DFT results

single arsenic solute atom on a substitutional site 3.7 Å below the (100) surface of rhodium; rev-vdW-DF2; height of As relative to the top atomic plane of the clean surface -3.73 Å; As displacement from the ideal lattice site 0.00 Å; minimum As–Rh interatomic distance 2.70 Å; AIM atomic charge q_As 0.17 e; maximum host-atom displacement 0.03 Å